* diamond cubic Si [Fd-3m], platinum interstitial, paramagnetic S = 1/2 center, net charge +1, roughly C2h geometry: DD-PBE0 on HSE06 geometries (remark: probably depends on the cell's size) N↑ − N↓ summed over all Pt atoms 0.05 electrons, N↑ − N↓ summed over all Si atoms 0.95 electrons